{"compound": "Sr2Zn3SnGe4", "space_group": "P-4m2", "system": "neutral Sr-on-Zn antisite (4-fold site), 30-atom cell, from the pure elements", "method": "r²SCAN+rVV10+SOC", "formation energy [eV]": 0.15}
{"compound": "CdBeSe₂", "space_group": "P4̄m2", "system": "neutral Se vacancy defect, supercell size: 32 atoms, reference: pure elements", "method": "HSE06 hybrid DFT", "remark": "doubtful: it includes the strain energy of another functional's geometry", "formation energy [eV]": 2.68}
{"compound": "La3Ir3Ga2", "space_group": "P21/m", "system": "neutral Ga-on-Ir antisite (8-fold site), 32-atom cell, from the pure elements", "method": "GGA-PBEsol", "formation energy [eV]": 0.40}
{"compound": "Nb4Sn3", "space_group": "I4/mmm", "system": "neutral Sn-on-Nb antisite (14-fold site), 35-atom cell, Nb-rich", "method": "r²SCAN+SOC", "remark": "doubtful: it includes the strain energy of another functional's geometry", "formation energy [eV]": 2.29}
{"compound": "Nb₁₀Si₆C", "space_group": "P3̄1m", "system": "neutral Nb vacancy defect (site 3 of 3), supercell size: 34 atoms, reference: pure elements", "method": "rMS-RPBEl", "remark": "doubtful: it includes the strain energy of another functional's geometry", "formation energy [eV]": 3.88}
{"compound": "PtCoGe₂", "space_group": "P2₁/m", "system": "neutral Ge vacancy defect (6-fold site), supercell size: 32 atoms, reference: pure elements", "method": "HSE06 hybrid DFT", "remark": "doubtful: it includes the strain energy of another functional's geometry", "formation energy [eV]": 3.50}
{"compound": "cadmium(II) sulfide", "space_group": "R3m", "system": "neutral S vacancy defect (site 3 of 3), 24-site supercell, μ_S at the S-rich limit", "method": "MACE-MPA-0 (machine-learned potential)", "formation energy [eV]": 2.69}
{"compound": "Al₂CuNiCo", "space_group": "P3m1", "system": "neutral native Co interstitial, supercell size: 30 atoms, reference: pure elements", "method": "r2SCAN meta-GGA", "formation energy [eV]": -1.19}